Crystal & Theory & Remark & Contact angle [deg] \\
\hline
zircon-structured YVO$_4$(100) with a Cr(110) overlayer & r2SCAN+rVV10 & this method failed a lab check: a work of adhesion's change between two substrates & 122 \\